First-principles data

Task: estimate the harmonic transition-state theory on RPBE//rev-vdW-DF2 result for the reaction CH3C(CH3)N* → CH3C(CH2)N* + H* on Mo(321).
Answer: log10 k_fwd (s⁻¹) at 200 °C 8.9, log10 k_fwd (s⁻¹) at 300 °C 9.5, log10 k_fwd (s⁻¹) at 400 °C 9.9 and base-10 logarithm of the per-site reverse rate constant in s⁻¹ at 300 °C and unit coverages 4.3

Task: estimate the harmonic transition-state theory on rev-vdW-DF2 result for the reaction Co(NO)* → Co* + NO* on Co/Si-terminated CoSi(100) precovered with 15.4 Si per nm² (cell cross-section 1.17 nm^2) (remark: this method missed its lab check on clean surfaces' barriers; the surface itself rearranges; the program warned about an electronic state; the layer rearranges into a higher form than its reference, and a lower one may exist).
Answer: log10 k_fwd (s⁻¹) at 200 °C 4.4, log10 k_fwd (s⁻¹) at 300 °C 5.9 and log10 k_fwd (s⁻¹) at 400 °C 7.0

Q: What does harmonic transition-state theory on rev-vdW-DF2 give for the reaction Al(N(CH3)3)* → Al* + N(CH3)3* on Al-terminated θ-CuAl2(001) (remark: this method missed its lab check on barriers)?
A: The log10 k_fwd (s⁻¹) at 200 °C is 9.2, the log10 k_fwd (s⁻¹) at 300 °C is 9.9, the log10 k_fwd (s⁻¹) at 400 °C is 10.4 and the base-10 logarithm of the per-site reverse rate constant in s⁻¹ at 300 °C and unit coverages is 8.7.

Q: What does harmonic transition-state theory on RPBE//rev-vdW-DF2 give for the reaction Al(CH3)2(Cp)* → Al(CH3)(Cp)* + CH3* on Al-terminated RuAl(100)?
A: The log10 k_fwd (s⁻¹) at 200 °C is 4.9, the log10 k_fwd (s⁻¹) at 300 °C is 6.4, the log10 k_fwd (s⁻¹) at 400 °C is 7.4, the base-10 logarithm of the per-site reverse rate constant in s⁻¹ at 300 °C and unit coverages is 5.5 and the common logarithm of the reaction probability per molecule striking the surface from the gas at 300 °C is -11.4.

Q: What does harmonic transition-state theory on r²SCAN+rVV10//rev-vdW-DF2 give for the reaction TiNI2* + H* → TiNI* + HI* on the N/Ti-terminated TiN(100) surface (remark: the same calculation in rev-vdW-DF2 missed its lab check on barriers; only an estimate, as no saddle converged)?
A: The log10 k_fwd (s⁻¹ per site, unit coverages) at 200 °C is -12.2, the log10 k_fwd (s⁻¹ per site, unit coverages) at 300 °C is -7.5 and the log10 k_fwd (s⁻¹ per site, unit coverages) at 400 °C is -4.2.

Q: What does harmonic transition-state theory on RPBE//rev-vdW-DF2 give for the reaction CH3C(CH2)CH2* → tmm* + H* on Si-terminated tetragonal WSi2(112) (tmm: trimethylenemethane)?
A: The log10 k_fwd (s⁻¹) at 200 °C is 3.8, the log10 k_fwd (s⁻¹) at 300 °C is 5.4, the log10 k_fwd (s⁻¹) at 400 °C is 6.5 and the base-10 logarithm of the per-site reverse rate constant in s⁻¹ at 300 °C and unit coverages is 1.9.

Task: estimate the harmonic transition-state theory on r²SCAN+rVV10//rev-vdW-DF2 result for the elementary step C2H5* → C2H4* + H* on the Si-terminated (210) surface of TiSi (cell with b < c < a) (remark: the same calculation in rev-vdW-DF2 missed its lab check on barriers).
Answer: log10 k_fwd (s⁻¹) at 200 °C 6.9, log10 k_fwd (s⁻¹) at 300 °C 8.0, log10 k_fwd (s⁻¹) at 400 °C 8.8 and base-10 logarithm of the per-site reverse rate constant in s⁻¹ at 300 °C and unit coverages 10.0

Q: What does harmonic transition-state theory on r²SCAN+rVV10//rev-vdW-DF2 give for breakdown of CHCCHCHCHC already adsorbed on rhodium (211) into CHCCH* and CHCHC* (remark: the same calculation in rev-vdW-DF2 missed its lab check on barriers; the slab's lower magnetic state isn't used)?
A: The log10 k_fwd (s⁻¹) at 200 °C is -0.1, the log10 k_fwd (s⁻¹) at 300 °C is 2.2, the log10 k_fwd (s⁻¹) at 400 °C is 3.9 and the base-10 logarithm of the per-site reverse rate constant in s⁻¹ at 300 °C and unit coverages is 1.6.